{"formula": "Na₂La₂Ti₃O₁₀", "sg": "I4/mmm, tetragonal", "xc": "DFT-PBEsol", "formation energy per atom [eV/atom]": -3.09}
{"formula": "BaSb₂", "sg": "P6/mmm, hexagonal", "xc": "PBE+D3", "formation energy per atom [eV/atom]": -0.67}